First-principles data

[r2SCAN+SOC] BaCu2Ga5 intermetallic (Immm), (010) facet, 14.2 Å thin film: density of states within about 0.2 eV of the Fermi energy = 0.287 states/eV per atom
[r²SCAN] CrRh2Te4 (C2/m), (001) surface, 5.9 Å film: density of states within about 0.2 eV of the Fermi energy = 0.689 states/eV per atom, spin polarisation of the electronic states near the Fermi level = 19.02 %, maximum atom-resolved spin moment = 2.893 μB
[GGA-PBEsol] Ca2LaAl9 (C2/m), neutral La interstitial, 36-atom cell: density of states within about 0.4 eV of the Fermi energy = 0.456 states/eV per atom
[r2SCAN+SOC] BaMg2AuAg (I4mm), (100) surface, 4.5 Å film: work function φ = 2.8 eV
[GGA-PBEsol] lanthanum copper silicide (LaCu6Si2) (P4/mmm), substitutional antimony impurity at the silicon site (Sb_{Si}), x_Sb = 12.5%: density of states within about 0.4 eV of the Fermi energy = 0.367 states/eV per atom
[GGA-PBEsol] AgZnBi intermetallic (C2/m), neutral bismuth antisite on the silver site (Bi_{Ag}), 24-atom supercell: density of states within about 0.4 eV of the Fermi energy = 0.319 states/eV per atom
[r²SCAN] antifluorite Li2S (Fm-3m), (110) surface, 4.0 Å film: CBM depth below vacuum = 1.5 eV
[r²SCAN] NbMo3S4Se4, nanosheet: length of lattice vector a = 3.304 angstrom, lattice parameter b = 11.45 angstrom, vertical distance between the top and bottom atoms = 3.307 angstrom
[EAM (force field)] Au8Ag intermetallic (I4/mmm): elastic stiffness constant C44 = 44.59 GPa, νH = 0.413, longitudinal sound velocity vl (polycrystalline) = 3.295 km/s, transverse wave speed cT in a polycrystalline solid = 1.265 km/s, Debye temperature from elastic constants = 166.4 K
[vdW-DF-cx] In5AlP4As2 (Pm), neutral arsenic antisite on the phosphorus site (As_{P}) (site 3 of 4), 24 atoms per supercell, pure elements as reference (remark: doubtful: it includes the strain energy of another functional's geometry): formation energy = 0.1 eV
[DD-RSH-CAM] silver metaantimonate (AgSbO3) (C2/m): calculated largest Eg near the Fermi energy = 3.346 eV, calculated E_LUMO − E_HOMO = 3.346 eV; vs experimental value: AgSbO3 (phase not stated): band gap 2.58 eV
[HISS+SOC] Sc4CBiPb (Cmcm): calculated energy gap = 0.0 eV
[SevenNet-0 (machine-learned potential)] lanthanum yttrium oxide (La3YO6) (P-6m2), neutral yttrium antisite on the lanthanum site (Y_{La}) (site 2 of 3), 30 atoms per supercell, pure elements as reference: formation energy = 0.1 eV
[r2SCAN+rVV10] FrKCl2 (R-3m), Ba substituting for K, 1 in 7: substitutional energy = 0.3 eV
[PBEsol+SOC] CsCl-type neptunium monoarsenide, (110) facet, 9.7 Å thin film: net magnetization = 1.8 μB per atom
[vdW-DF2] Ni6Cu5Al (Immm), (001) surface, 5.3 Å film: density of states within about 0.2 eV of the Fermi energy = 1.038 states/eV per atom
[HSE] BaPtZn intermetallic (P63/mmc), (11-20) facet, 8.8 Å thin film: calculated energy gap = 0.0 eV
[LDA] Sb3AsTe3 (C2/m): density of states within about 0.4 eV of the Fermi energy = 0.189 states/eV per atom
[vdW-DF3-opt2] Sr2Pt2In intermetallic (C2/c) (remark: doubtful: it includes the strain energy of another functional's geometry): formation enthalpy = -0.9 eV atom⁻¹
[vdW-DF3-opt1] PdNiSn2 intermetallic (P-3m1), (10-10) facet, 13.9 Å thin film: density of states within about 0.2 eV of the Fermi energy = 0.534 states/eV per atom
[vdW-DF] sodium ozonide (NaO3) (Imm2), (010) facet, 8.1 Å thin film (remark: doubtful: it includes the strain energy of another functional's geometry): surface energy = 0.7 J/m^2
[MS-B86bl] DyAlO3 (Pnma): net magnetization = 1.0 μB per atom
[HSE03] MgCd2SSe2 (Cmc21), (100) facet, 6.3 Å thin film: calculated energy gap = 2.9 eV
[MS-PBEl] ordered GaAs0.6Sb0.4 (I-4m2) (remark: doubtful: it includes the strain energy of another functional's geometry): formation enthalpy = -0.2 eV atom⁻¹